According to rev-vdW-DF2, Al(MeCp)(CH3) adsorbed on Al-terminated D023-ZrAl3(110) (remark: some starts fell apart, so it may be short-lived) has a shortest bond between an Al atom of the adsorbate and an Al atom of the surface of 2.80 angstrom, a d_min(Al–Zr), adsorbate Al to surface Zr of 2.88 angstrom, a d_min(C–Al), adsorbate C to surface Al of 2.30 angstrom, a longest intra-adsorbate Al-C bond length of 2.52 angstrom and a longest C–C bond in the adsorbed species of 1.49 angstrom.
According to rev-vdW-DF2, Al(C2H5)Cl2 surface species on a Ni2Al3(10-11) slab with aluminum termination has a shortest bond between an Al atom of the adsorbate and an Al atom of the surface of 2.53 angstrom, a d_min(Cl–Al), adsorbate Cl to surface Al of 2.38 angstrom, a length of the Al–C bond in the adsorbed state of 1.97 angstrom, an adsorbate C–C bond length of 1.54 angstrom and a longest intra-adsorbate Al-Cl bond length of 2.37 angstrom.